The reaction Si-C + H2O → Si-OH + H-C of one molecule with one Si-C bond in amorphous silicon oxycarbide with 9% C and no H (modelled as Si42C10O64) (at one 1.94 Å bond picked for a low transition state, with the attacked Si bonded to 3 O and 1 C, and the leaving C to 4 Si at angles of 106°, 110° and 114° to the bond, at the transition state) was studied in r2SCAN+rVV10 (remark: the glass is a bond-switching model), where its imaginary frequency ν‡ with the rest of the glass network frozen equals 291 cm-1, its Si(attacked)–C(leaving) distance equals 2.88 angstrom, its internuclear distance r between the attacked silicon and the oxygen of the attacking molecule equals 1.76 angstrom, its distance between the O of the molecule and the transferred H equals 1.00 angstrom and its r(leaving C···transferred H) equals 1.93 angstrom. Within DLPNO-CCSD(T)/CBS//B3LYP-D4 plus ωB97M-V/SMD solvation, the aqueous reaction of water with the SiGe model cluster GeH(SiH3)(OH)-SiH3 that breaks the Ge–Si bond (3 further explicit waters, in pure water, direct path with no adduct) (remark: this method missed its lab check; ωB97M-V's barriers for Ge and SiGe are far above those from measured etch rates) is found to have an activation free energy at 25 °C (largest rise from the reactants or any earlier minimum) of 183.2 kJ mol⁻¹ and a log10 k (Eyring, per bond, k in s⁻¹, 25 °C, pure water) of -19.3. Within DFT (LDA), layered hexagonal (held flat) GaN with B on 2.08% of the cation sites (stress-free, one quasi-random Ga47BN48 cell) (remark: not checked against measurements) is found to have an a-axis lattice parameter of 3.255 angstrom and a lattice parameter c of 4.737 angstrom. a rearranged form of bare monoclinic HfO2(001), after adsorbing 11.4 HBr per nm² (1.05 nm² cell) was studied in r2SCAN+rVV10 (remark: a rebuilt layer, which a real surface needn't reach; from a provisional projection), where its bond-averaged H-O ICOHP for added H atoms with O coordination number 1 equals -8.91 eV and its mean ICOBI per H–O bond, added H with 1 O neighbors equals 0.70. The reaction O-H* + MoO2Cl2 → O-MoO2Cl* + HCl on amorphous TiO2 surface with an OH density of 4.1 nm⁻² (1.46 nm² cell) was studied in r2SCAN+rVV10 (remark: one patch of a glass that a learned potential made), where its dTS(H–Cl) of the bond formed in the reaction equals 1.45 angstrom, its dTS(Mo–O) of the bond formed in the reaction equals 2.04 angstrom, its dTS(O–H) of the bond cleaved in the reaction equals 1.35 angstrom, its dTS(Mo–Cl) of the bond cleaved in the reaction equals 3.34 angstrom, its lower limit of the transition-state imaginary frequency equals 444 cm-1 and its ZPE correction to ETS (reference: separated reactants) equals -0.09 eV. the F-loss channel forming BHCl⁻ in DEA to gaseous BHFCl was studied in ωB97M-V//ωB97X-D3(BJ) (remark: not checked against measurements), where its 0 K thermochemical limit for the reaction equals 6.54 eV. Within LAK on r2SCAN geometries, an O atom (neighbours Zn at 1.96 Å (which has 3 O), In at 2.16 Å (6 O), In at 2.16 Å (5 O), In at 2.31 Å (6 O); 3.15 Å from the defect) at an O vacancy (charge +1; the missing O was bonded to 1 In and 3 Zn; nearest metals Zn at 1.5 Å, Zn at 2.1 Å, In at 2.5 Å, Zn at 3.5 Å and Ga at 3.6 Å) in a-InGaZnO (In:Ga:Zn = 2:1:2) (remark: not checked against measurements; a learned potential made the glass; it may ionize in a larger cell; this form is never the stable one in HSE06) is found to have a ¹⁷O Fermi contact term of -29.8 MHz, a smallest-magnitude principal component of the oxygen-17 hyperfine interaction of -24.4 MHz, a ¹⁷O hyperfine coupling Ayy (intermediate-magnitude principal value) of -24.5 MHz and a largest-magnitude principal value of the ¹⁷O hyperfine tensor of -40.6 MHz. H at an interstitial site in amorphous In-Ga-Zn oxide (In:Ga:Zn = 5:1:6 at. ratio) (162-atom sample no. 6) was studied in DD-PBE0 (remark: a learned potential made the glass; the activation energy is too high, to judge by measurements), where its Em (long-range, from the deepest site), q = +1 equals 1.23 eV.